Calculated properties

Formula, Symmetry, Theory, Electronic density of states at the Fermi level N(E_F) [per eV per atom]
hexagonal CaRh6Sb3As, "P-6m2, No. 187", DFT (r2SCAN), 0.54
hexagonal Ti3MnAl3Ge2, "P-62m, No. 189", DFT (r2SCAN), 0.34
Sc3Rh4Ga2, P-3m1, DFT (r2SCAN), 0.45
tetragonal Al8Ge, "I4/mmm, No. 139", DFT (r2SCAN), 0.37
orthorhombic Ir2Zn2B, "Cmcm, No. 63", DFT (r2SCAN), 0.24
rhombohedral KZn3(CO3)4, "R32, No. 155", DFT (r2SCAN), 0.28
YCu10Zn2, Fmmm, DFT (r2SCAN), 0.35
Pd5Pt3, R-3m, DFT (r2SCAN), 1.69